Simulation summary

- Co(0001) (clean surface), Cl atom (bonded to 3 Co of the surface) of the adsorbed product of the step SiCl4 → SiCl3* + Cl*, coverage 1.19 per nm²: r2SCAN+rVV10 (remark: the product may have lower forms) minimum adsorbate–substrate bond length d(Cl–Co) 2.33 Å, Cl-Co bond length to surface (max) 2.35 Å, height relative to the topmost heavy atom of the surface before adsorption 1.9 Å